First-principles data

| Crystal | Symmetry | Functional | Result |
|---|---|---|---|
| Li1 Ni15 Si6 Te6 | P-31m, no. 162 | DFT (r2SCAN) | net spin moment 0.00 Bohr magnetons per atom |
| half-Heusler MgNiSb | - | HSEsol | formation energy per atom -0.51 eV atom⁻¹ |
| ordered NaMg2In0.8Ga0.2Te4 | I-4, no. 82 | hybrid DFT (HSE06) | computed E_g^SOC 2.43 eV |
| BaHfF6 | R-3 | hybrid DFT (HSE06) | computed E_g^dir 9.74 eV |